orthorhombic Hf0.5Zr0.5O2 sandwiched between two TiN(111) electrodes, interstitial F (1.1 Å outside the electrode's outer plane that the polarization points towards; nearest its centre are F at 0.0 Å, Zr at 2.2 Å and Ti at 2.2 Å) in a stack | PBEsol on r2SCAN geometries (remark: atoms' shifts narrowly missed their lab check; one small model of the interface; the stack's own moments are left out) | initial-state shift in the 3d binding energy of one zirconium atom caused by the defect centered 2.2 Å away 0.45 eV | initial-state Ti 2p core-level shift (CLS) in binding energy due to the defect for a single atom at 2.2 Å from its centre (lower in value of 2 inequivalent sites there) 0.03 eV | mean initial-state Ti 2p core-level shift (CLS) in binding energy due to the defect for 2 atoms at 2.2 Å from its centre (higher in value of 2 inequivalent sets there) 0.17 eV | initial-state shift in the 1s binding energy of one oxygen atom caused by the defect centered 2.6 Å away -0.05 eV | initial-state shift in the 1s binding energy of one oxygen atom caused by the defect centered 2.7 Å away -0.09 eV | initial-state contribution to the defect-induced N 1s binding-energy shift ΔEB, averaged over 2 atoms at a distance of 2.8 Å from the defect center -0.01 eV
a-ZrO2/a-Al2O3 stack, O vacancy (charge +2; 4.2 Å into the amorphous ZrO2 from the interface; nearest its centre are O at 1.6 Å, O at 1.8 Å and Zr at 2.0 Å) in a stack | PBEsol on HSE06 geometries (remark: atoms' shifts narrowly missed their lab check; one small model of the interface; includes a wider rearrangement of the stack; atoms move off their sites) | initial-state shift in the 3d binding energy of one zirconium atom caused by the defect centered 3.6 Å away 0.34 eV | defect-induced O 1s BE shift without final-state effects (one atom 3.7 Å from the defect center, 3rd highest signed value of the 3 site types there) 0.01 eV | defect-induced O 1s XPS binding energy shift in the initial-state approximation for an atom located 3.7 Å from the center of the defect, ranked 2nd of the 3 types there in descending order of value 0.29 eV | defect-induced O 1s core-level binding energy shift (initial-state approximation, single atom at 3.7 Å from the defect centre, highest-valued of 3 groups there) 0.53 eV